Calculated properties

ordered In$_{0.5}$Ga$_{0.5}$Te$_{0.25}$Se$_{0.5}$S$_{0.25}$ (space group #6) by PBEsol+D3(BJ) (remark: doubtful: it includes the strain energy of another functional's geometry) => ΔE$_{mix}$ vs. Pm In$_{4}$TeSe$_{2}$S and Pm Ga$_{4}$TeSe$_{2}$S 14.12 meV atom⁻¹